Bi2GeO5 (space group Cmc21) | r²SCAN | mean α_L (1000 K): 11.4 ppm/°C | mean α_L (1300 K): 11.5 ppm/°C
Zr2Co2In (space group P4/mbm) | r²SCAN | mean α_L (100 K): 6.4 ppm/°C | mean α_L (200 K): 8.7 ppm/°C | mean α_L (300 K): 9.2 ppm/°C | mean α_L (400 K): 9.5 ppm/°C | mean α_L (500 K): 9.6 ppm/°C | mean α_L (700 K): 9.7 ppm/°C
θ-copper dialuminide (space group I4/mcm) | r²SCAN | mean α_L (1000 K): 16.1 ppm/°C
LaMg2Pd (space group Cmcm) | r²SCAN | mean α_L (100 K): 10.6 ppm/°C | mean α_L (200 K): 13.8 ppm/°C | mean α_L (300 K): 14.6 ppm/°C | mean α_L (400 K): 15.0 ppm/°C | mean α_L (500 K): 15.2 ppm/°C | mean α_L (700 K): 15.4 ppm/°C
Sc3VO6 (space group R-3) | r²SCAN+U | mean α_L (100 K): 2.0 ppm/°C | mean α_L (200 K): 5.3 ppm/°C | mean α_L (300 K): 7.0 ppm/°C | mean α_L (400 K): 7.8 ppm/°C | mean α_L (500 K): 8.3 ppm/°C | mean α_L (700 K): 8.7 ppm/°C
silica (SiO2) (space group C2221) | r²SCAN | mean α_L (1300 K): 2.0 ppm/°C
CoSO4 (space group Pnma) | r²SCAN+U | mean α_L (100 K): 7.5 ppm/°C | mean α_L (200 K): 11.0 ppm/°C | mean α_L (300 K): 12.4 ppm/°C | mean α_L (400 K): 13.1 ppm/°C | mean α_L (500 K): 13.6 ppm/°C | mean α_L (700 K): 14.1 ppm/°C
3R-CaSi2 (space group R-3m) | r²SCAN | mean α_L (1000 K): 10.3 ppm/°C | mean α_L (1300 K): 10.3 ppm/°C
CaGe(PO4)2 (space group C2/c) | r²SCAN | mean α_L (100 K): 5.0 ppm/°C | mean α_L (200 K): 8.4 ppm/°C | mean α_L (300 K): 10.0 ppm/°C | mean α_L (400 K): 10.8 ppm/°C | mean α_L (500 K): 11.3 ppm/°C | mean α_L (700 K): 11.8 ppm/°C
high-pressure clinoenstatite (magnesium metasilicate) | r²SCAN | mean α_L (100 K): 4.0 ppm/°C | mean α_L (200 K): 8.0 ppm/°C | mean α_L (300 K): 9.8 ppm/°C | mean α_L (400 K): 10.7 ppm/°C | mean α_L (500 K): 11.3 ppm/°C | mean α_L (700 K): 11.9 ppm/°C [lab value: MgSiO3 (orthoenstatite, Pbca): linear thermal expansion coefficient 12 10⁻⁶/K (mean up to 1000 C, approximate)]
chalcopyrite AgGaS2 (space group I-42d) | r²SCAN | mean α_L (1000 K): 8.3 ppm/°C | mean α_L (1300 K): 8.3 ppm/°C
yttrium indium oxide (YInO3) (space group P63cm) | r²SCAN | mean α_L (1000 K): 8.4 ppm/°C | mean α_L (1300 K): 8.5 ppm/°C
Sr3ScRhO6 (space group R-3c) | r²SCAN | mean α_L (100 K): 5.6 ppm/°C | mean α_L (200 K): 9.3 ppm/°C | mean α_L (300 K): 10.9 ppm/°C | mean α_L (400 K): 11.6 ppm/°C | mean α_L (500 K): 12.0 ppm/°C | mean α_L (700 K): 12.4 ppm/°C
D019 WCo3 (space group P63/mmc) | r²SCAN | mean α_L (100 K): 4.7 ppm/°C | mean α_L (200 K): 7.8 ppm/°C | mean α_L (300 K): 8.7 ppm/°C | mean α_L (400 K): 9.1 ppm/°C | mean α_L (500 K): 9.3 ppm/°C | mean α_L (700 K): 9.4 ppm/°C
Ta2Se (space group P4/nmm) | r²SCAN+rVV10 | mean α_L (100 K): 7.8 ppm/°C | mean α_L (200 K): 10.1 ppm/°C | mean α_L (300 K): 10.8 ppm/°C | mean α_L (400 K): 11.1 ppm/°C | mean α_L (500 K): 11.3 ppm/°C | mean α_L (700 K): 11.6 ppm/°C
ordered Mg0.75Cd0.25Te (space group P-43m) | r²SCAN+rVV10 | mean α_L (1000 K): 5.5 ppm/°C | mean α_L (1300 K): 5.6 ppm/°C